First-principles data

| formula | space group | case | theory | remark | result |
|---|---|---|---|---|---|
| amorphous SiO2 with 4.1 OH per nm² | - | O atom (in C3H7O2V; bonded to C and V; accepting an H bond from O) of the adsorbed product of the step O-H* + O-VO(OiPr)2* → (O)2VO(OiPr)* + iPrOH (earlier: VO(OiPr)3 binds at O-H and loses OiPr as iPrOH), coverage 0.69 per nm² | r2SCAN on r2SCAN+rVV10 geometries | one small patch, and a learned potential made the glass; the surface is metastable, as it has a lower form; the product may have lower forms | Bader effective charge of oxygen in the ground state -1.04 e; Bader atomic charge q(O) in the core-hole final state, hole charge counted -0.66 e; screening electrons gained by the adsorbate with the core hole (Bader count, which overstates charge transfer) 0.31 |
| monoclinic ZrO2 | P21/c | Ga on Zr's site next to Ta on Zr's site, charge 0 | r2SCAN meta-GGA | - | O Bader charge averaged over 2 atoms located 3.0 Å from the center of the defect -1.29 e; Bader atomic charge at a single Zr site (distance to defect centre: 3.1 Å) 2.67 e; O Bader charge averaged over 2 atoms located 3.2 Å from the center of the defect -1.31 e; Bader atomic charge at a single O site (distance to defect centre: 3.8 Å) -1.33 e; Bader atomic charge at a single O site (distance to defect centre: 3.9 Å) -1.34 e; Bader atomic charge at a single Zr site (distance to defect centre: 4.4 Å) 2.67 e |
| hydroxylated monoclinic HfO$_2$(-111) slab carrying 2.3 terminal OH groups, 2.3 bridging OH groups and 2.3 H$_2$O molecules per square nanometer of surface | - | O atom (bonded to C, and to Hf of the surface) of intact adsorbed acetic acid, at a coverage of 0.76/nm² | r2SCAN on r2SCAN+rVV10 geometries | at best metastable, as a reacted form is lower | Bader effective charge of oxygen in the ground state -1.27 e; Bader atomic charge q(O) in the core-hole final state, hole charge counted -0.73 e; screening electrons gained by the adsorbate with the core hole (Bader count, which overstates charge transfer) 0.16 |
| hydroxylated (0001) surface of wurtzite ZnO with 5.6 bridging OH groups per nm² | - | surface O atom (bonded to H and 2 Zn; accepting an H bond from O; 0.1 Å above the adsorbate-free surface's top heavy atom; one of 2 alike) beside intact adsorbed Hf(NMe2)4, at a coverage of 0.92/nm² | r2SCAN on r2SCAN+rVV10 geometries | the slab has an unscreened polarization field; a bond of the surface opens | Bader effective charge of oxygen in the ground state -1.26 e; Bader atomic charge q(O) in the core-hole final state, hole charge counted -0.83 e; difference between the highest and lowest initial-state O 1s shifts of like atoms 0.09 eV |